{"formula": "K2MnF5·H2O", "sg": "P21/m", "xc": "r2SCAN+U and HSE06", "position of the strongest infrared absorption band [cm-1]": 3590, "maximum IR mode intensity [km/mol]": 982, "total integrated IR intensity [km/mol]": 3887, "highest polar longitudinal optical phonon frequency [cm-1]": 3613}
{"formula": "Ca7H12Cl2", "sg": "P-6", "xc": "r²SCAN", "total (electronic + ionic) dielectric constant": 10.2}